Simulation summary

antiperovskite SnBa3O was studied in revTPSS, where its E_f equals -1.51 eV atom⁻¹.
Within optB88-vdW, orthorhombic Ti3HfCN in #38 is found to have an E_f of -1.06 eV atom⁻¹.
Within r2SCAN meta-GGA, monoclinic Zn4SrS5 in #12 is found to have an E_f of -0.99 eV atom⁻¹.
Ta2Nb2CN in P3m1 was studied in PET-OMAD-S (machine-learned potential), where its E_f equals -0.78 eV atom⁻¹.
Within DFT (PBEsol), LaScO3 in R3c is found to have an E_f of -3.59 eV atom⁻¹.
Within mBEEF, Zr8Co2NiPd in P422 is found to have an E_f of -0.34 eV atom⁻¹.
trigonal ordered In1.5Ga0.5BAs3 in #156 was studied in DFT (PBEsol), where its E_f equals 0.12 eV atom⁻¹.
Within vdW-DF-cx, rhombohedral Ti6CSb in #148 is found to have an E_f of -0.44 eV atom⁻¹.
Within DFT (PBEsol), trigonal ordered MoSSe0.5Te0.5 in #156 (remark: doubtful: it includes the strain energy of another functional's geometry) is found to have an E_f of -0.46 eV atom⁻¹.
Within r2SCAN+SOC, triclinic AlTlCu2Se2S2 in #1 is found to have an E_f of -0.58 eV atom⁻¹.
Within r2SCAN meta-GGA, tetragonal PtCaSi in #129 is found to have an E_f of -0.84 eV atom⁻¹.
monoclinic V2MgI6 in #12 was studied in optPBE-vdW, where its E_f equals -1.01 eV atom⁻¹.
Within RPA@r2SCAN, cubic BiCoTi in #216 is found to have an E_f of -0.35 eV atom⁻¹.
Within r2SCAN-L, hexagonal AlCu2Hf in #194 (remark: doubtful: it includes the strain energy of another functional's geometry) is found to have an E_f of -0.33 eV atom⁻¹.
Within DFT (PBEsol), Tl2TiBr6 in C2/m is found to have an E_f of -1.18 eV atom⁻¹.
tetragonal AlCsF4 in #123 was studied in r2SCAN+SOC, where its E_f equals -3.65 eV atom⁻¹.
Within DFT-LDA, Ge2P2Te5 in P-3m1 is found to have an E_f of 0.03 eV atom⁻¹.
Ir2CoAl3 in P4/mmm was studied in r2SCAN+rVV10, where its E_f equals -0.87 eV atom⁻¹.
Within RPA@r2SCAN, CrRh2 in P63/mmc (remark: doubtful: it includes the strain energy of another functional's geometry) is found to have an E_f of -0.12 eV atom⁻¹.
Within DFT (PBEsol), TaWZr2C4 in P2/m is found to have an E_f of -0.68 eV atom⁻¹.
rhombohedral Ir3TiO8 in #148 was studied in DFT (PBEsol), where its E_f equals -1.33 eV atom⁻¹.
Within DFT (PBEsol), hexagonal SrRbCO3F in #187 is found to have an E_f of -2.50 eV atom⁻¹.
Within MS2, monoclinic Mg2Ge2PBiAs2 in #5 (remark: doubtful: it includes the strain energy of another functional's geometry) is found to have an E_f of -0.21 eV atom⁻¹.
Within DFT (PBEsol), trigonal AlGa2Pt2 in #164 is found to have an E_f of -0.74 eV atom⁻¹.